| Crystal | Case | Functional | Remark | Isotropic ³¹P hyperfine coupling a [MHz] | Axial ³¹P hyperfine coupling b (A∥ = a + 2b) [MHz] |
|---|---|---|---|---|---|
| zinc-blende GaP | Au_Ga center, charge +1, spin 3/2, about Td symmetry, nucleus: P with 4 Ga at 2.36 to 2.37 Å, 5.95 Å from the atom with the most spin, mean of 12 alike | r2SCAN on HSE06 geometries | the ground state is unsure; the isotropic part lacks core polarization | 13.5 | 5.21 |